First-principles data

We ran optB88-vdW on NbIr4Al5 (space group No. 123) and found that its density of states within about 0.2 eV of the Fermi level is 0.252 states/eV per atom.
We ran PET-MAD-S 1.6 (machine-learned potential) on LiBaAlF6 (space group P312) and found that its formation energy is -3.88 eV per atom.
When a (010) film of WIrCo2 (about 9 Å thick ({10-10} on the underlying hexagonal axes), with Ru for the outermost Ir) is calculated with PBEsol, the mean distance to the nearest neighbour is 2.464 Å, the height between the outermost atoms is 7.269 Å and the distance from a replaced site to the nearest atom of the rest of the film is 2.497 Å.
When the (110) surface of SnSeTe (space group No. 62) (7.8 Å film) is calculated with r²SCAN, the density of states within about 0.2 eV of the Fermi level is 0.378 states/eV per atom.
When NaLiTeF6 (space group P312) is calculated with r²SCAN, the volume is 13.1 Å³ per atom.
When Ca2Rh2As (space group No. 2) is calculated with WC, the density of states within about 0.4 eV of the Fermi level is 0.376 states/eV per atom.
When a neutral Co vacancy in CrCo2Ga (space group No. 123) (32-atom cell) is calculated with HSE06, the density of states within about 0.4 eV of the Fermi level is 0.481 states/eV per atom.
When the (100) surface of orthorhombic TiPd martensite (13.6 Å film) is calculated with TASK, the density of states within about 0.2 eV of the Fermi level is 1.020 states/eV per atom.
We ran r²SCAN on the (010) surface of ordered Rb0.4Na0.6Br (space group No. 12) (6.7 Å film) and found that its electron affinity is 1.62 eV.
We ran SOGGA11 on a Pb substitutional on Ag in Ba5Ag2Sn (space group No. 69) (1 in 8) and found that its density of states within about 0.4 eV of the Fermi level is 0.911 states/eV per atom.
We ran LAK on NiZnGa (space group No. 131) and found that its density of states within about 0.4 eV of the Fermi level is 0.364 states/eV per atom.
When a neutral O vacancy (site 5 of 10) in HfWO5 (space group No. 6) (28-atom cell) is calculated with BEEF-vdW (remark: doubtful: the moment doesn't fit the electron count, so bands are partly filled on this k-mesh), the net spin moment of the cell is 1.5 μB and the largest spin moment on one atom is 0.803 μB.
When a neutral Bi-on-Te antisite in In5Bi2Te (space group No. 42) (32-atom cell) is calculated with MS0, the density of states within about 0.4 eV of the Fermi level is 0.429 states/eV per atom.
We ran PBEsol on ordered Mg0.5Cd0.5S0.5Se0.5 (space group No. 31) and found that its volume is 25.2 Å³ per atom.
When Ru2AgCu3 (space group Pm) is calculated with HSE06, the theoretical band gap is 0.00 eV.
We ran HSE06 on a neutral C vacancy (next to 1 C) in YC2 (space group No. 12) (24-atom cell) and found that its density of states within about 0.4 eV of the Fermi level is 0.132 states/eV per atom.
We ran r²SCAN+rVV10 on the (100) surface of NbNiGe (space group No. 62) (12.5 Å film) and found that its surface energy is 3.02 J/m².
When RhCo2Pt (space group No. 119) is calculated with PBEsol, the volume is 12.6 Å³ per atom.
We ran r²SCAN on the (001) surface of Ti6MoCo5 (space group No. 71) (6.3 Å film) (remark: doubtful) and found that its density of states within about 0.2 eV of the Fermi level is 0.773 states/eV per atom, its spin polarisation near the Fermi level is -17.64 % and its largest spin moment on one atom is 1.288 μB.
When the (010) surface of FePt3Ni4 (space group No. 71) (7.5 Å film) is calculated with EAM (force field), the surface energy is 2.45 J/m².
When the (010) surface of PdNiSn4 (space group P21/c) (10.4 Å film) is calculated with PBEsol (remark: doubtful: this method may have relaxed the cell to another structure than the given one), the density of states within about 0.2 eV of the Fermi level is 0.438 states/eV per atom.
We ran PET-OMAD-S (machine-learned potential) on ScPd4Au (space group No. 65) (remark: without LO-TO splitting) and found that its highest zone-center phonon frequency is 214 cm⁻¹.
We ran vdW-DF3-opt2 on the (110) surface of Ti5Mo3 (space group No. 123) (11.2 Å film) (remark: doubtful: it includes the strain energy of another functional's geometry) and found that its surface energy is 2.27 J/m².
When the (100) surface of RuCo2CuAl4 (space group No. 139) (5.9 Å film) is calculated with PBEsol, the work function is 4.83 eV.